{"formula": "Zr6HfMg", "sg": "P4/mmm", "case": "neutral Mg antisite on the Zr site (next to 4 Hf and 8 Zr), 32-atom cell, from the pure elements", "xc": "HSE06", "remark": "doubtful: it includes the strain energy of another functional's geometry", "formation energy [eV]": 0.29}
{"formula": "Cu6NiCo(11-20) surface", "sg": "R3m", "case": "5.0 Å film", "xc": "PBEsol", "net magnetic moment [μB per atom]": 0.31}